## ReSSe, sheet
DFT-PBEsol results
density of states within about 0.2 eV of the Fermi energy: 0.536 states/eV per atom

## FeCo2PdNi4 (P-4m2)
DFT-PBEsol results
density of states within about 0.2 eV of the Fermi energy: 1.105 states/eV per atom
spin polarisation of the electronic states near the Fermi level: -70.02 %
maximum site-projected spin moment: 2.638 μ_B

## PdFe3 (Cmmm)
PW91 results
density of states within about 0.2 eV of the Fermi energy: 1.017 states/eV per atom
average electron speed at the Fermi level: 2.475 10⁵ m/s
spin polarisation of the electronic states near the Fermi level: -66.52 %
maximum site-projected spin moment: 2.702 μ_B

## GaAl2 (P-3m1), (0001) in-plane biaxial strain of -1.2%
DFT (r2SCAN) results
density of states within about 0.2 eV of the Fermi energy: 0.358 states/eV per atom
average electron speed at the Fermi level: 14.02 10⁵ m/s
energy difference ΔE with respect to the unstrained lattice: 3.304 meV atom⁻¹

## ScSi3 (Pm-3m), constrained to the ScGa3 lattice
optB86b-vdW results
remark: doubtful
density of states within about 0.2 eV of the Fermi energy: 0.464 states/eV per atom
average electron speed at the Fermi level: 6.948 10⁵ m/s

## C11b NbSi2 (I4/mmm)
DFT-PBE results
density of states within about 0.2 eV of the Fermi energy: 0.314 states/eV per atom
average electron speed at the Fermi level: 6.759 10⁵ m/s

## layered perovskite Sr2MoO4 (I4/mmm), +2.4% uniaxial strain along [110], other dimensions held
DFT-PBEsol results
density of states within about 0.2 eV of the Fermi energy: 0.401 states/eV per atom
energy difference ΔE with respect to the unstrained lattice: 5.713 meV atom⁻¹
uniaxial stress (+ tensile, − compressive): 5.593 GPa

## ZrNbN2 (P-6m2)
DFT (LDA) results
density of states within about 0.2 eV of the Fermi energy: 0.386 states/eV per atom
average electron speed at the Fermi level: 4.224 10⁵ m/s

## Ru3Co5 (Pmm2), constrained to the Fe3Co5 lattice
WC results
density of states within about 0.2 eV of the Fermi energy: 1.268 states/eV per atom
spin polarisation of the electronic states near the Fermi level: -15.68 %
maximum site-projected spin moment: 1.576 μ_B

## ordered Zr0.5Ti0.5C (R-3m)
DFT (LDA) results
density of states within about 0.2 eV of the Fermi energy: 0.155 states/eV per atom
average electron speed at the Fermi level: 5.434 10⁵ m/s

## L11 PtCu, (0001) in-plane biaxial strain of -1%
MS2 results
density of states within about 0.2 eV of the Fermi energy: 0.429 states/eV per atom
average electron speed at the Fermi level: 7.458 10⁵ m/s

## ZrAl8 (I4/mmm)
DFT-PBE results
density of states within about 0.2 eV of the Fermi energy: 0.512 states/eV per atom

## RuCo2Si6 (P-3m1), external pressure of 20 GPa
DFT-PBE results
density of states within about 0.2 eV of the Fermi energy: 0.311 states/eV per atom

## Ta2NbPN2 (Pm)
vdW-DF-cx results
density of states within about 0.2 eV of the Fermi energy: 0.240 states/eV per atom

## LaMnPS (P4/nmm), external pressure of 12 GPa
DFT (LDA) results
density of states within about 0.2 eV of the Fermi energy: 0.636 states/eV per atom
spin polarisation of the electronic states near the Fermi level: -3.84 %
maximum site-projected spin moment: 1.357 μ_B

## Bi2RuFeO6 (Pmm2), (100) in-plane biaxial strain of -0.5%
rev-vdW-DF2 results
remark: doubtful
density of states within about 0.2 eV of the Fermi energy: 0.373 states/eV per atom
spin polarisation of the electronic states near the Fermi level: -59.76 %
maximum site-projected spin moment: 3.518 μ_B
energy difference ΔE with respect to the unstrained lattice: 0.358 meV atom⁻¹
⟨σ∥⟩ (tension positive): -0.625 GPa

## RuWO5 (I4mm)
DFT (LDA) results
density of states within about 0.2 eV of the Fermi energy: 0.728 states/eV per atom
maximum site-projected spin moment: 0.004 μ_B

## CrMnTe2 (Imm2)
DFT (r2SCAN) results
density of states within about 0.2 eV of the Fermi energy: 0.516 states/eV per atom
spin polarisation of the electronic states near the Fermi level: 29.02 %
maximum site-projected spin moment: 4.135 μ_B

## CuZnO2 (P3m1)
DFT (r2SCAN) results
density of states within about 0.2 eV of the Fermi energy: 0.636 states/eV per atom
average electron speed at the Fermi level: 2.248 10⁵ m/s

## Hf2VNbSi4 (Pmmm)
DFT-PBEsol results
density of states within about 0.2 eV of the Fermi energy: 0.570 states/eV per atom

## Pt2Pd3Ge2Si3 (P3m1)
DFT (LDA) results
density of states within about 0.2 eV of the Fermi energy: 0.384 states/eV per atom

## Mo2As2O (R-3m), ε = +3% along [0001], all other strain components zero
DFT-PBEsol results
density of states within about 0.2 eV of the Fermi energy: 0.749 states/eV per atom
energy difference ΔE with respect to the unstrained lattice: 8.924 meV atom⁻¹
uniaxial stress (+ tensile, − compressive): 4.660 GPa

## Sr3Zr3Sn2C2 (P-4m2)
RPBE results
density of states within about 0.2 eV of the Fermi energy: 0.627 states/eV per atom

## LuSc2N3 (P-3m1)
DFT-PBEsol results
density of states within about 0.2 eV of the Fermi energy: 0.025 states/eV per atom